* Mo2Si (I4/mcm, #140), shear strain of +3.6% between the [100] and [001] directions: GGA-PBEsol (remark: without LO-TO splitting) top zone-centre optical mode 485 cm-1